DFT results

When tBuNH2 adsorbed on amorphous HfO2 with 6.7 OH per nm² (intact molecule, surface coverage 0.84 nm^-2) is calculated with rev-vdW-DF2//r²SCAN+rVV10 (remark: not checked against measurements; one small patch, and a learned potential made the glass), the energy of adsorption, negative when adsorption is favorable is -1.19 eV.